- freestanding ZrO<sub>2</sub> membrane with (101) faces and 6 cation layers, derived from the polar oIII polymorph (Pca2_1), P ∥ c, 3 H<sub>2</sub>O(ads) per face and 1 H⁺ transferred (+ face → − face) per 37 Å² cell: LDA on r2SCAN+rVV10 geometries (remark: not checked against measurements; the bare film is only metastable) cumulative H<sub>2</sub>O adsorption energy per cell on the initially bare film (negative if energetically favoured) -10.933 eV